Computed values

With r2SCAN+rVV10, we obtain for GeSe (100) on Ag₂BaS₂ (0001) a separation work of 0.637 J/m2, a minimum distance across the interface d_min of 2.70 angstrom and an interfacial dipole of -0.294 eV.
Calculations on hexagonal NbN (101̄0) on a Ba₃V₂O₈ (0001) substrate, coincidence cell 2 with r2SCAN+rVV10 with HSE06 band edges (remark: this method failed a lab check: a barrier's change between two metals on one substrate) yield a Schottky barrier to the conduction band of 4.43 eV and a Schottky barrier to the valence band of 0.909 eV.
Calculations on Se (101̄0) covered by InP (111)A, coincidence cell 2 with r2SCAN+rVV10 with HSE06 band edges yield a VBO (film relative to the substrate) of -0.632 eV and a CBO (film relative to the substrate) of -0.825 eV.
With DFT-r2SCAN, we obtain for GaW on amorphous HfO2 (remark: a learned potential made the glass) a work function of the separated electrode of 4.51 eV and an unrelaxed Wad of 0.867 J/m2.
Calculations on the In₀.₈₁₂₅Al₀.₁₈₇₅As₀.₅P₀.₅/InGaP (In fraction 0.9375) heterojunction grown on InP(001) with HSE06 + spin-orbit coupling yield a CBO (second layer relative to the first layer) of -0.0245 eV, a VBO (first layer relative to the second layer) of 0.144 eV, a calculated Eg(first layer) of 1.25 eV and a calculated Eg(second layer) of 1.36 eV.
Calculations on Ni(111) on ZrN(001) (rock salt structure) with r2SCAN+rVV10 yield an ideal work of separation (W_sep) of 3.18 J/m2, a work of adhesion (capped at twice the metal surface energy) of 3.18 J/m2, a contact angle of 73.4 ° and an interfacial separation of 2.26 angstrom.
Calculations on Sr₂Nb₅O₉ (001) on a SrO₂ (001) substrate with r2SCAN+rVV10 with HSE06 band edges (remark: this method failed a lab check: a barrier's change between two metals on one substrate) yield a Schottky barrier to the conduction band of 3.22 eV and a Schottky barrier to the valence band of 1.49 eV.
Calculations on TiAl₃ (112) on Gd₂O₃ (110) with r2SCAN+rVV10 yield a minimum distance across the interface d_min of 1.84 angstrom and an interfacial dipole of 2.21 eV.
Calculations on BaMg₂Bi₂ (0001) on hexagonal CdS (0001)A with r2SCAN+rVV10 yield a separation work of 0.967 J/m2, a minimum distance across the interface d_min of 2.60 angstrom and an interfacial dipole of -0.654 eV.
With r2SCAN+rVV10 with HSE06 band edges, we obtain for a vertical SnS₂/ZrNCl heterostructure of monolayers (remark: this method failed a lab check: barrier for holes) a VBO (bottom layer relative to the top layer) of -0.00552 eV.
With r2SCAN+rVV10 with HSE06 band edges, we obtain for Mg₃Sb₂ (101̄1) covered by CsBr (110) a VBO (film relative to the substrate) of -3.15 eV and a CBO (film relative to the substrate) of 1.90 eV.
Calculations on Im-3m Mo(110) on Fm-3m BaO(100) with r2SCAN+rVV10 with HSE06 band edges (remark: this method failed a lab check: a barrier's change between two metals on one substrate) yield a Schottky barrier to the conduction band of 0.192 eV and a Schottky barrier to the valence band of 3.03 eV.
With r2SCAN+rVV10, we obtain for W₅Si₃ (110) on SrBi₂O₄ (100) (remark: this method failed a lab check: work of separation) a separation work of 1.48 J/m2.
Calculations on an AlY₄N₃(213̄0) slab in #194 with DFT-r2SCAN yield a work function φ of 2.46 eV.
With HSE06 + spin-orbit coupling, we obtain for the InAlP (In fraction 0.5625)/GaPSb (Sb fraction 0.4375) heterojunction grown on InP(001) a CBO (second layer relative to the first layer) of 0.000342 eV, a VBO (first layer relative to the second layer) of -0.799 eV, a calculated Eg(first layer) of 1.84 eV and a calculated Eg(second layer) of 1.04 eV.
With r2SCAN+rVV10, we obtain for Cmcm SnSe(010) on Imma Zn2SnO4(001) [spinel (100)] a separation work of 1.09 J/m2, a minimum distance across the interface d_min of 2.22 angstrom and an interfacial dipole of 0.197 eV.